Calculated properties

Within CCSD(T)//ωB97X-D3(BJ), the gas-phase dissociation SiH2(OEt) → SiH(OEt) + H (remark: not checked against measurements) is found to have a bond dissociation energy at 0 K of 2.28 eV.
Within B2GP-PLYP-D3(BJ)//ωB97X-D3(BJ), the gas-phase dissociation InBr3(py) → InBr2(py) + Br (py: pyridine) (remark: not checked against measurements) is found to have a bond dissociation energy at 0 K of 3.50 eV.
the gas-phase dissociation WO2Et2 → W(O)Et2 + O was studied in B2GP-PLYP-D3(BJ)//ωB97X-D3(BJ) (remark: not checked against measurements; a ground state's spin is unsure), where its bond dissociation energy at 0 K equals 7.82 eV.
Within B2GP-PLYP-D3(BJ)//ωB97X-D3(BJ), the gas-phase dissociation PhCOOH → C7H5O (SMILES O=[C]c1ccccc1) + OH (parent molecule: benzoic acid) (remark: not checked against measurements) is found to have a bond dissociation energy at 0 K of 4.58 eV.